Compound & Space group & Functional & Mean atomic volume [A^3/atom] \\
\hline
HfSi$_5$C$_6$ & R3 & GFN1-xTB (tight binding) & 12.0 \\
Ca$_4$PAsI$_2$ & P2/m & HSE06 & 30.6 \\